{"formula": "thermal Co ALD on Co(0001) using Co(Me-amd)2 followed by HCHO", "case": "doses: 10 Pa for 2 s then 100 Pa for 10 s, with 5 s purges, Me-amd: N,N'-dimethylacetamidinate", "xc": "a mean-field microkinetic model on rev-vdW-DF2 (worse than guessing on published processes)", "remark": "this model missed its lab check; may miss an oxide, with no Hubbard U; the model has no sink for the precursor's carbon, so any that stays limits growth; saturation is unsure, as dense layers rebuild the surface; self-limited growth, with solid C favoured", "net Co growth per cycle (400 °C) [atoms/nm²]": 0.70}
{"formula": "thermal ALD of CoSi2 on Si-terminated CoSi2(111) from Co2(CO)8, then SiH4, then H2", "case": "doses: 10 Pa for 2 s then 100 Pa for 10 s then 100 Pa for 10 s, with 5 s purges", "xc": "a mean-field microkinetic model on optB88-vdW//rev-vdW-DF2 (worse than guessing on published processes)", "remark": "this model missed its lab check; growth from the precursor alone may be false; the model has no sink for the precursor's carbon, so any that stays limits growth; no growth of CoSi2; that may be false, as this functional puts deposition too far uphill", "net Co growth per cycle (200 °C) [atoms/nm²]": 0.012, "net Si growth per cycle (200 °C) [atoms/nm²]": 0.024}